First-principles data

crystal	space group	system	functional	remark	result
Sc<sub>2</sub>ZrZnN	P4/mmm	-	DFT (r2SCAN)	-	ΔH<sub>f</sub> -1.06 eV atom⁻¹
ScBi<sub>2</sub>SbS<sub>6</sub>	P1	+2.4% uniaxial strain along [001], other dimensions held	DD-RSH-CAM	-	calculated bandgap energy 2.50 eV
Pt<sub>3</sub>AuAl<sub>8</sub>	Pm-3m	-	MACE-MPA-0 (machine-learned potential)	-	ΔH<sub>f</sub> -0.79 eV atom⁻¹
Ge<sub>2</sub>S<sub>3</sub>	R-3	-	r2SCAN+rVV10	-	V/N 21.2 A^3/atom
V<sub>5</sub>Pd	Cmmm	-1.5% uniaxial strain along [001]	SevenNet-l3i5 (machine-learned potential)	without LO-TO splitting	maximum zone-center phonon frequency (no LO-TO splitting) 269 1/cm
LaGaAl	C2/m	-	DFT (LDA)	-	mean density of states in a window of roughly ±0.2 eV centred on E<sub>F</sub> 0.446 states/eV per atom
Mg2NiIr	Fm-3m	-	DFT-PBEsol	-	elastic constant C<sub>44</sub> 94.32 GPa; Hill-averaged Poisson ratio 0.302; polycrystalline longitudinal sound velocity 4.825 km s⁻¹; polycrystalline transverse sound velocity 2.570 km s⁻¹; Debye characteristic temperature from elastic data 353.2 K
ScAs<sub>3</sub>Se<sub>6</sub>	R3m	on the lattice of ScSb3Se6	evGW0@r2SCAN	-	calculated min. direct gap 1.104 eV
Ti<sub>3</sub>BC<sub>3</sub>	P4/mmm	on the lattice of Sc3BC3	DFT-PBEsol	-	phonon-induced electrical resistivity parallel to the basal plane at room temperature 44.62 micro-ohm cm; e-ph resistivity at room temperature (I ∥ c) 140.4 micro-ohm cm; electron-phonon coupling strength λ 0.503; 300 K electron mean free path 5.129 nm
Sc<sub>3</sub>CuO<sub>6</sub>	P-1	-1.5% biaxial strain in the (010) plane	mTASK	-	calculated min. direct gap 1.468 eV
Ba<sub>4</sub>BiTe<sub>2</sub>I	I4/mmm	-	DFT (r2SCAN)	without LO-TO splitting	maximum zone-center phonon frequency (no LO-TO splitting) 103 1/cm
Fe<sub>2</sub>RuAl<sub>3</sub>	P4/mmm	-	SevenNet-l3i5 (machine-learned potential)	-	softest optical mode frequency at q = 0 (negative if unstable) 120.6 1/cm